## monoclinic Cu2S2Se2SiZn (110) surface (No. 7)
r²SCAN results
remark: may be polar
surface energy σ: 0.33 J/m²

## rhombohedral Ni2O3 (No. 167)
r²SCAN results
shear modulus: 86 GPa
modulus of elasticity in tension: 229 GPa

## monoclinic BiNaO2 (No. 15)
r2SCAN, without spin-orbit coupling, over all directions results
electron effective mass: 0.41 mₑ

## orthorhombic S3Sc4 (No. 65)
r2SCAN+rVV10 results
ρ_calc: 3.45 g cm⁻³
decomposition energy ΔEd (compound minus competing phases): 11 meV atom⁻¹
atomisation energy per atom: 5.57 eV atom⁻¹
total density of states (TDOS) at EF: 0.47 per eV per atom

## orthorhombic Lu2Pt (100) surface (No. 62)
r²SCAN results
surface energy σ: 1.35 J/m²

## tetragonal Br40Hg7SrTl24 (103) surface (No. 119)
r²SCAN results
remark: perhaps lowered by a distortion
surface energy σ: 0.12 J/m²

## trigonal AlGeSe3 (No. 162)
r²SCAN results
ρ_calc: 4.53 g cm⁻³
decomposition energy ΔEd (compound minus competing phases): 21 meV atom⁻¹
atomisation energy per atom: 3.64 eV atom⁻¹

## orthorhombic Cd2S3Zn (No. 36)
r2SCAN+rVV10 results
smallest principal effective mass of holes: 0.99 mₑ
largest principal effective mass of holes: 1.48 mₑ
splitting between the spin-up and spin-down valence band maxima: 0.00 eV
vertical energy spacing from the valence band edge to the next band below: 0.01 eV